Calculated properties

r2SCAN + T-matrix and Boltzmann transport run on rhombohedral ZnInGaO4 [#160], Ge substitutional on Ga, modeled as ordered, q = +1 defects at 1E20/cm³, no phonon scattering by electrons or holes (remark: this method missed its lab check on dopants that give free carriers; the defect's scattering is probably a little low; the real, disordered material conducts heat much less well) finished: mode-averaged phonon-defect scattering rate at ν = 0.5 THz = 0.0020 ns⁻¹, mode-averaged phonon-defect scattering rate at ν = 1 THz = 0.029 ns⁻¹, mode-averaged phonon-defect scattering rate at ν = 1.5 THz = 0.14 ns⁻¹, mode-averaged phonon-defect scattering rate at ν = 2 THz = 0.47 ns⁻¹, mode-averaged phonon-defect scattering rate at ν = 3 THz = 13 ns⁻¹, mode-averaged phonon-defect scattering rate at ν = 4 THz = 6.9 ns⁻¹
r2SCAN + T-matrix and Boltzmann transport run on 4H-SiC, interstitial N atom, 4H polytype, neutral, 1 unpaired electron, 1e20 defects/cm³ (remark: this method missed its lab check; leaves out scattering by the defect's spin or reorientation) finished: mode-averaged phonon-defect scattering rate at ν = 2 THz = 0.20 ns⁻¹, mode-averaged phonon-defect scattering rate at ν = 3 THz = 1.3 ns⁻¹, mode-averaged phonon-defect scattering rate at ν = 4 THz = 5.9 ns⁻¹, mode-averaged phonon-defect scattering rate at ν = 6 THz = 110 ns⁻¹, mode-averaged phonon-defect scattering rate at ν = 8 THz = 120 ns⁻¹, mode-averaged phonon-defect scattering rate at ν = 12 THz = 80 ns⁻¹
r2SCAN + T-matrix and Boltzmann transport run on 2H-AlN, interstitial O atom, uncharged defects, concentration 1×10^20 cm^-3 (remark: this method missed its lab check) finished: mode-averaged phonon-defect scattering rate at ν = 2 THz = 0.43 ns⁻¹, mode-averaged phonon-defect scattering rate at ν = 3 THz = 2.6 ns⁻¹, mode-averaged phonon-defect scattering rate at ν = 4 THz = 14 ns⁻¹, mode-averaged phonon-defect scattering rate at ν = 6 THz = 120 ns⁻¹, mode-averaged phonon-defect scattering rate at ν = 8 THz = 93 ns⁻¹, mode-averaged phonon-defect scattering rate at ν = 12 THz = 55 ns⁻¹
r2SCAN + T-matrix and Boltzmann transport run on zinc-blende Ge0.5Si0.5, Ca substitutional on Si, ordered supercell, defect charge -2, Ca displaced from the lattice site after relaxation, defect density 1e20 cm^-3, excluding scattering by free carriers (remark: this method missed its lab check on dopants that give free carriers; the real, disordered material conducts heat much less well) finished: mode-averaged phonon-defect scattering rate at ν = 0.5 THz = 0.074 ns⁻¹, mode-averaged phonon-defect scattering rate at ν = 1 THz = 1.5 ns⁻¹, mode-averaged phonon-defect scattering rate at ν = 1.5 THz = 22 ns⁻¹, mode-averaged phonon-defect scattering rate at ν = 2 THz = 140 ns⁻¹, mode-averaged phonon-defect scattering rate at ν = 3 THz = 130 ns⁻¹, mode-averaged phonon-defect scattering rate at ν = 4 THz = 99 ns⁻¹
PBEsol (partly with r2SCAN force constants) + T-matrix and Boltzmann transport run on zinc-blende InP [#216], Li substitutional on In, charge -2, defect conc. 1E20 cm-3, w/o free-carrier scattering (remark: the same calculation in r2SCAN missed its lab check on dopants that give free carriers; the defect's scattering is probably a little low; the change in the bonds probably reaches beyond the atoms calculated) finished: mode-averaged phonon-defect scattering rate at ν = 0.5 THz = 0.15 ns⁻¹, mode-averaged phonon-defect scattering rate at ν = 1 THz = 3.5 ns⁻¹, mode-averaged phonon-defect scattering rate at ν = 1.5 THz = 30 ns⁻¹, mode-averaged phonon-defect scattering rate at ν = 2 THz = 59 ns⁻¹, mode-averaged phonon-defect scattering rate at ν = 3 THz = 220 ns⁻¹
HSE06 (partly with r2SCAN force constants) + T-matrix and Boltzmann transport run on zinc-blende GaP [#216], In substitutional on Ga, uncharged defects, concentration 1×10^20 cm^-3 (remark: the same calculation in r2SCAN missed its lab check) finished: mode-averaged phonon-defect scattering rate at ν = 0.5 THz = 0.0051 ns⁻¹, mode-averaged phonon-defect scattering rate at ν = 1 THz = 0.11 ns⁻¹, mode-averaged phonon-defect scattering rate at ν = 1.5 THz = 1.1 ns⁻¹, mode-averaged phonon-defect scattering rate at ν = 2 THz = 14 ns⁻¹, mode-averaged phonon-defect scattering rate at ν = 3 THz = 46 ns⁻¹
r2SCAN + T-matrix and Boltzmann transport run on MgO [Fm-3m], interstitial Cu, charge +1, no free-carrier scattering, 1e20 defects/cm³ (remark: this method missed its lab check on dopants that give free carriers; the defect's scattering is probably a little low; rough, as an atom is too loosely held to be harmonic) finished: mode-averaged phonon-defect scattering rate at ν = 2 THz = 910 ns⁻¹, mode-averaged phonon-defect scattering rate at ν = 3 THz = 570 ns⁻¹, mode-averaged phonon-defect scattering rate at ν = 4 THz = 310 ns⁻¹, mode-averaged phonon-defect scattering rate at ν = 6 THz = 320 ns⁻¹, mode-averaged phonon-defect scattering rate at ν = 8 THz = 180 ns⁻¹, mode-averaged phonon-defect scattering rate at ν = 12 THz = 280 ns⁻¹
r2SCAN + T-matrix and Boltzmann transport run on bixbyite In2O3 [#206], V_In, In position of site symmetry S6, defect charge -3, defect density 1E20/cm³, electron-phonon scattering not included (remark: this method missed its lab check on dopants that give free carriers; the defect's scattering is probably a little low; a lower structure may have been missed; this charge state may not be the stable one) finished: mode-averaged phonon-defect scattering rate at ν = 0.5 THz = 0.26 ns⁻¹, mode-averaged phonon-defect scattering rate at ν = 1 THz = 4.5 ns⁻¹, mode-averaged phonon-defect scattering rate at ν = 1.5 THz = 25 ns⁻¹, mode-averaged phonon-defect scattering rate at ν = 2 THz = 61 ns⁻¹, mode-averaged phonon-defect scattering rate at ν = 3 THz = 97 ns⁻¹, mode-averaged phonon-defect scattering rate at ν = 4 THz = 100 ns⁻¹